First-principles data

According to DFT-r2SCAN, BaTb2MgO5 (Pnma, no. 62) has a direction-averaged CLTE at 300 K (full QHA with r2SCAN) of 10.7 ppm/°C and a fraction of the positive contribution to thermal expansion canceled by modes with negative Grüneisen parameters at 300 K (r2SCAN) of 0.0 %.
According to DFT-r2SCAN, HoPd2Si2 (I4/mmm, no. 139) has a direction-averaged CLTE at 300 K (full QHA with r2SCAN) of 12.2 ppm/°C and a fraction of the positive contribution to thermal expansion canceled by modes with negative Grüneisen parameters at 300 K (r2SCAN) of 0.0 %.
At the DFT-r2SCAN level, Ho2CrO6 (I4_1/acd, no. 142) shows a direction-averaged CLTE at 300 K (full QHA with r2SCAN) of 13.2 ppm/°C and a fraction of the positive contribution to thermal expansion canceled by modes with negative Grüneisen parameters at 300 K (r2SCAN) of 0.0 %.
According to DFT-r2SCAN, ErGa2 (P6/mmm) has a direction-averaged CLTE at 300 K (full QHA with r2SCAN) of 13.9 ppm/°C, a fraction of the positive contribution to thermal expansion canceled by modes with negative Grüneisen parameters at 300 K (r2SCAN) of 0.0 % and an adiabatic temperature rise per unit pressure at 300 K from r2SCAN of 5.9 K/GPa.